Zr<sub>4</sub>Ag (I4/m) by GGA-PBEsol → average DOS within approximately ±0.2 eV of the Fermi level 1.079 states/eV per atom
(110)-oriented Hf<sub>2</sub>Ta<sub>2</sub>NbC<sub>5</sub> surface (I4/mmm), film 9.0 angstroms in thickness by GGA-PBEsol → average DOS within approximately ±0.2 eV of the Fermi level 0.209 states/eV per atom
(110)-oriented Cs<sub>3</sub>Te<sub>2</sub>Se<sub>2</sub> surface (P-1), film 4.4 angstroms in thickness by r²SCAN → average DOS within approximately ±0.2 eV of the Fermi level 1.572 states/eV per atom
Ta4WMo5 (P4/mmm), (110) surface, 6.8 Å film by HSE (remark: doubtful) → average DOS within approximately ±0.2 eV of the Fermi level 0.834 states/eV per atom
(100)-oriented Ta<sub>2</sub>NbGa<sub>2</sub> surface (P4/mbm), film 13.7 angstroms in thickness by GGA-PBEsol → average DOS within approximately ±0.2 eV of the Fermi level 0.599 states/eV per atom
(010)-oriented Ca<sub>2</sub>N<sub>2</sub>S surface (C2/c), film 5.8 angstroms in thickness by GGA-PBEsol → average DOS within approximately ±0.2 eV of the Fermi level 0.523 states/eV per atom
(10-10)-oriented Sr<sub>2</sub>LaAg<sub>6</sub> surface (P6/mmm), film 21.3 angstroms in thickness by HSE (remark: doubtful) → average DOS within approximately ±0.2 eV of the Fermi level 0.428 states/eV per atom
(110)-oriented RhPt<sub>2</sub>Al<sub>3</sub> surface (P4/mmm), film 8.2 angstroms in thickness by optB88-vdW → average DOS within approximately ±0.2 eV of the Fermi level 0.360 states/eV per atom